the reaction Si2H6* → 2 SiH3* on Si/Ti-terminated Ti5Si3(0001); r²SCAN+rVV10//rev-vdW-DF2 (remark: not checked against measurements; run without spin, with rev-vdW-DF2's change with spin added; the program warned about an electronic state); reaction energy at infinite separation of the adsorbed species -1.85 eV